Calculated properties

Compound, Space group, Case, Functional, Remark, Result
zincblende AlP, "F4̄3m, cubic", "Ru_Al, defects of charge +1 at 1 × 10²⁰ cm⁻³, no scattering by free electrons or holes", HSE06 (partly with r2SCAN force constants) + T-matrix and Boltzmann transport, the same calculation in r2SCAN missed its lab check on dopants that give free carriers; the defect's scattering is probably a little low, mean phonon-defect scattering rate (1 THz) 0.28 ns⁻¹; mean phonon-defect scattering rate (1.5 THz) 1.7 ns⁻¹; mean phonon-defect scattering rate (2 THz) 8.5 ns⁻¹; mean phonon-defect scattering rate (3 THz) 150 ns⁻¹; mean phonon-defect scattering rate (4 THz) 84 ns⁻¹; mean phonon-defect scattering rate (6 THz) 61 ns⁻¹
ZnInGaO4, R3m, "Ce on In's site, ordered model, charge +1, no free-carrier scattering, 1e20 defects/cm³", PBEsol (partly with r2SCAN force constants) + T-matrix and Boltzmann transport, "the same calculation in r2SCAN missed its lab check on dopants that give free carriers; the defect's scattering is probably a little low; the real, disordered material conducts heat much less well", mean phonon-defect scattering rate (0.5 THz) 0.013 ns⁻¹; mean phonon-defect scattering rate (1 THz) 0.19 ns⁻¹; mean phonon-defect scattering rate (1.5 THz) 1.1 ns⁻¹; mean phonon-defect scattering rate (2 THz) 5.4 ns⁻¹; mean phonon-defect scattering rate (3 THz) 27 ns⁻¹; mean phonon-defect scattering rate (4 THz) 44 ns⁻¹
3C-SiC, F-43m, "Re on Si's site, charge +1, 2 unpaired electrons, no free-carrier scattering, 1e20 defects/cm³", r2SCAN + T-matrix and Boltzmann transport, this method missed its lab check on dopants that give free carriers; the defect's scattering is probably a little low; leaves out scattering by the defect's spin or reorientation, mean phonon-defect scattering rate (2 THz) 4.0 ns⁻¹; mean phonon-defect scattering rate (3 THz) 83 ns⁻¹; mean phonon-defect scattering rate (4 THz) 820 ns⁻¹; mean phonon-defect scattering rate (6 THz) 85 ns⁻¹; mean phonon-defect scattering rate (8 THz) 72 ns⁻¹; mean phonon-defect scattering rate (12 THz) 78 ns⁻¹
monoclinic HfO₂, -, "Co_Hf, charge state -2, 3 unpaired electrons, free-carrier scattering neglected, defect concentration 1 × 10²⁰ cm⁻³", HSE06 (partly with r2SCAN force constants) + T-matrix and Boltzmann transport, the same calculation in r2SCAN missed its lab check on dopants that give free carriers; the defect's scattering is probably a little low; leaves out scattering by the defect's spin or reorientation; the host's anharmonic force constants fit less well than usual, mean phonon-defect scattering rate (1.5 THz) 4.0 ns⁻¹; mean phonon-defect scattering rate (2 THz) 14 ns⁻¹; mean phonon-defect scattering rate (3 THz) 46 ns⁻¹; mean phonon-defect scattering rate (4 THz) 54 ns⁻¹; mean phonon-defect scattering rate (6 THz) 49 ns⁻¹; mean phonon-defect scattering rate (8 THz) 78 ns⁻¹
beta-Si₃N₄, "P6₃/m, hexagonal", "Zn_Si, charge q = 0, 2S = 2, n_def = 1×10²⁰ cm⁻³", PBEsol (partly with r2SCAN force constants) + T-matrix and Boltzmann transport, the same calculation in r2SCAN missed its lab check; leaves out scattering by the defect's spin or reorientation; this method makes the pure crystal's conductivity far too high; the force constants are rough; sensitive to a small gap between the defect's levels, mean phonon-defect scattering rate (2 THz) 7.2 ns⁻¹; mean phonon-defect scattering rate (3 THz) 110 ns⁻¹; mean phonon-defect scattering rate (4 THz) 290 ns⁻¹; mean phonon-defect scattering rate (6 THz) 250 ns⁻¹; mean phonon-defect scattering rate (8 THz) 210 ns⁻¹; mean phonon-defect scattering rate (12 THz) 160 ns⁻¹